Computed values

Crystal, Symmetry, System, Method, Remark, Result
orthorhombic ordered W₀.₇₅Mo₀.₂₅N, "Pmn2₁, orthorhombic", "neutral Mo vacancy defect (VMo), calculated in a cell of 32 atoms", vdW-DF2, -, density of states within about 0.4 eV of the Fermi energy 0.462 states/eV per atom
cubic uranium trisilicide (USi₃), "Pm3̄m, cubic", -, mBEEF, -, density of states within about 0.4 eV of the Fermi energy 0.735 states/eV per atom
Au2Ag, Fddd, "Mg substituting for Ag, 1 in 8", BLYP, doubtful: it includes the strain energy of another functional's geometry, substitution energy E_sub -1.64 eV
orthorhombic Pt₂SnBi, "Pmmn, orthorhombic", -, PET-OMAD-S (machine-learned potential), without LO-TO splitting, highest phonon wavenumber at q = 0 (without LO–TO splitting) 193 cm-1